First-principles data

Compound	Space group	System	Theory	Result
kotulskite (PdTe)	P6<sub>3</sub>/mmc	[1-100] axis strained by +2.4%, remaining dimensions unchanged	PET-OMat-S (machine-learned potential)	strain energy 4.798 meV/atom; uniaxial stress (tension positive) 2.869 GPa
LuO<sub>6</sub>Sc<sub>3</sub>	R3	-	DD-RSH-CAM	computed bandgap 7.86 eV